With r2SCAN+D3(BJ), we obtain for GaVO4 (I41/a) (remark: doubtful: it relaxed to a cell whose proportions differ from the given one's by over 8%) a volume of 11.3 Å^3/atom.
With GFN1-xTB (tight binding), we obtain for tetragonal ZrSi3C4 (P-4m2, no. 115) (remark: doubtful: the cell is unstable against strain in DFT) an elastic tensor component C11 of 346.9 GPa, an elastic tensor component C12 of 62.08 GPa, an elastic tensor component C13 of 124.3 GPa, an elastic tensor component C33 of 236.3 GPa and an elastic tensor component C44 of -5.00 GPa.
With LDA, we obtain for cubic Ba2ScZrO6 (Fm-3m, no. 225) an E_f of -3.41 eV per atom.
Calculations on monoclinic Cs6Au2I3Br (C2, no. 5) with PBEsol yield an aggregate shear-wave velocity VS of 1.015 km/s and an elastic-constant Debye temperature TD of 91.19 K.
Calculations on tetragonal Ti8Hg (I4/mmm, no. 139) with mTASK yield an average DOS within approximately ±0.2 eV of the Fermi level of 0.964 states/eV per atom.
With PBEsol, we obtain for tetragonal calcium tungsten oxide ([001], [110] shear strain component = +0.75%) a lowest q = 0 optical phonon frequency ν_opt (minus sign if imaginary) of 76.60 1/cm, an average high-frequency dielectric constant of 3.930 and a zero-frequency electronic refractive index (directional average) of 1.982. Experimentally, unstrained CaWO4 (I41/a) has an electronic permittivity of 3.4 (in the basal plane). Experimentally, unstrained CaWO4 (scheelite, I41/a) has a refractive index of 1.918 (at 589 nm).
With HSE06, we obtain for cubic Ni4SnSiO8 (F-43m, no. 216) (under an applied pressure of 2 GPa) a lowest q = 0 optical phonon frequency ν_opt (minus sign if imaginary) of 152.9 1/cm.
Calculations on monoclinic Mg2Zn2STe3 (Cm, no. 8) with r2SCAN yield a direction-averaged hole mass mh (harmonic mean) of 0.365 m₀.
With GW (G₀W₀@HSE06), we obtain for orthorhombic Li2SiS3 (Cmc2_1, no. 36) (under an applied pressure of 2 GPa) a calculated energy gap of 5.17 eV.
With PBEsol, we obtain for YMn2Zn (R3m) a lowest q = 0 optical phonon frequency ν_opt (minus sign if imaginary) of 129.7 1/cm.
With PBEsol, we obtain for cubic Ta3Sb (Pm-3m, no. 221) a Drude plasma energy ħω_p averaged over directions of 2.588 eV and a ρ0λ averaged over transport directions of 36.06 10⁻¹⁶ Ω m².
With r2SCAN, we obtain for tetragonal KNaMg2Bi2 (P4mm, no. 99) an electron effective mass m* of 0.08 m₀.
Calculations on tetragonal CaMgSF2 (P4mm, no. 99) with PET-MAD-S 1.6 (machine-learned potential) yield an E_f of -3.23 eV per atom.
With vdW-DF3-opt2, we obtain for rhombohedral Cs3NbSe3Te (R3m, no. 160) a direction-averaged hole mass mh (harmonic mean) of 1.589 m₀.
With r2SCAN+D3(BJ), we obtain for Te2As2S (R-3m) (at 4 GPa) a lowest q = 0 optical phonon frequency ν_opt (minus sign if imaginary) of 55.91 1/cm, a mean phonon thermal conductivity κph at a temperature of 300 K of 2.572 W/m-K, a lattice thermal conductivity perpendicular to the c axis at 300 K of 3.172 W/m-K, a κph ∥ c at 300 K of 1.373 W/m-K and a mean κ_lat of the monoisotopic crystal at T = 300 K of 2.582 W/m-K.
With SevenNet-0 (machine-learned potential), we obtain for CdAlSiN3 (P21) (-3% biaxial strain in the (100) plane) (remark: without LO-TO splitting) a highest phonon wavenumber at q = 0 (without LO–TO splitting) of 896 1/cm.
With PBEsol, we obtain for rhombohedral SrCaNCl (R3m, no. 160) an aggregate shear-wave velocity VS of 3.141 km/s and an elastic-constant Debye temperature TD of 380.1 K.
With LDA, we obtain for monoclinic TiNbVN3 (Cm, no. 8) an average DOS within approximately ±0.2 eV of the Fermi level of 0.585 states/eV per atom.
With LDA, we obtain for cubic NbIrPb (F-43m, no. 216) a Poisson's ratio (Hill) of 0.353, a longitudinal sound velocity vl (polycrystalline) of 4.401 km/s, an aggregate shear-wave velocity VS of 2.096 km/s and an elastic-constant Debye temperature TD of 259.3 K.
Calculations on CdHg2In3Sb3Se3 (Cm) with r2SCAN (remark: without LO-TO splitting) yield a highest phonon wavenumber at q = 0 (without LO–TO splitting) of 198 1/cm.
With r2SCAN, we obtain for PtS (P42/mmc) (-0.8% biaxial strain in the (110) plane) a lowest q = 0 optical phonon frequency ν_opt (minus sign if imaginary) of 108.8 1/cm.
With PBEsol, we obtain for rhombohedral ScIn2AlN4 (R-3m, no. 166) (under an applied pressure of 2 GPa) a lowest q = 0 optical phonon frequency ν_opt (minus sign if imaginary) of 95.62 1/cm, a mean phonon thermal conductivity κph at a temperature of 300 K of 7.769 W/m-K, a lattice thermal conductivity perpendicular to the c axis at 300 K of 8.507 W/m-K, a κph ∥ c at 300 K of 6.294 W/m-K and a mean κ_lat of the monoisotopic crystal at T = 300 K of 7.775 W/m-K.
Calculations on Al5P2AsBi2 (I-4m2) with r2SCAN yield a volume of 25.1 Å^3/atom.
Calculations on rhombohedral CsIBr2 (cesium dibromoiodide) (R-3m, no. 166) with PBEsol+D4 (remark: without LO-TO splitting) yield a highest phonon wavenumber at q = 0 (without LO–TO splitting) of 172 1/cm.
With SCAN+rVV10, we obtain for RbGaTe2 (I4/mcm) a volume of 33.7 Å^3/atom.
With LDA, we obtain for tetragonal MgHfRh4Zn2 (P4/mmm, no. 123) a calculated energy gap of 0.00 eV.
With LDA, we obtain for cubic MgTiNiCu (F-43m, no. 216) an E_f of -0.19 eV per atom.
Calculations on L12 Ag3Mg with vdW-DF3-opt1 yield an average DOS within approximately ±0.2 eV of the Fermi level of 0.287 states/eV per atom.
With r2SCAN, we obtain for tetragonal CaMgGe (P4/nmm, no. 129) an a of 4.400 Å, a unit-cell edge length c of 7.311 Å, a volumetric mass density of 3.215 g/cm3, a mean distance to the closest neighbouring atom of 2.881 Å and a Ge–neighbour distance averaged over the 9 closest atoms of 3.009 Å.
With PBEsol, we obtain for Gd4P3Sb (Cmmm) a total magnetic moment per atom of 3.49 Bohr magnetons per atom.
Calculations on rhombohedral CaMgSn2O6 (R3, no. 146) with PBEsol yield an electron effective mass m* of 0.31 m₀.
With PBEsol, we obtain for Sr4CaS5 (I4/mmm) a direction-averaged hole mass mh (harmonic mean) of 0.500 m₀, a polycrystalline shear modulus in the Voigt-Reuss-Hill approximation of 35.59 GPa, a Hill Young's modulus EH of 87.68 GPa, an elastic tensor component C11 of 99.13 GPa and an elastic tensor component C12 of 44.94 GPa.